First-principles data

We ran DFT (PBEsol) on Ti2Y (R-3m, #166) and found that its bulk modulus is 75 GPa.
When ZnSiAs2 (zinc silicon arsenide) (R3m, #160) (at 6 GPa) is calculated with SCAN, the density of states within about 0.2 eV of the Fermi level is 0.112 states/eV per atom.
When CuScSi (P6_3/mmc, #194) (-0.8% biaxial strain in the (0001) plane) is calculated with HSE06 hybrid DFT, the computed band gap is 0.0 eV.
When PdB4 (R-3m) is calculated with r2SCAN meta-GGA, the computed band gap is 0.0 eV.
We ran r2SCAN meta-GGA on InK2RbCl4 (P2/m, #10) (-1.5% biaxial strain in the (001) plane) and found that its energy relative to the unstrained cell is 0.968 meV/atom and its mean in-plane stress, positive in tension is -0.324 GPa.
We ran r2SCAN+rVV10 on La2IrGaSb (P4/mmm) and found that its energy of formation is -0.9 eV/atom.
When AgAlS2 (silver aluminum sulfide) (R-3m, #166) (-1% biaxial strain in the (0001) plane) is calculated with r2SCAN meta-GGA, the strain normal to the (0001) plane is 0.265 %.
When ZnHgMg2S4 (I-42m, #121) is calculated with DFT (PBEsol), the bulk modulus is 63 GPa.
When ZnNi4Zr (F-43m, #216) is calculated with DFT (PBEsol), the electron-phonon coupling constant λ is 0.228 and the electrons' mean free path at 300 K is 5.316 nm.
When CrMoN (P4/nmm, #129) (on the lattice of NbCrN) is calculated with r2SCAN meta-GGA (remark: without LO-TO splitting), the top optical phonon is 526 cm-1.
We ran MS-B86bl on NaICl2 (C2/c, #15) (-1% biaxial strain in the (001) plane) and found that its computed smallest direct gap is 2.280 eV.
We ran r2SCAN meta-GGA on Al3In2N5 (R-3m, #166) (+2% uniaxial strain along [11-20]) and found that its volume is 10 Å³/atom.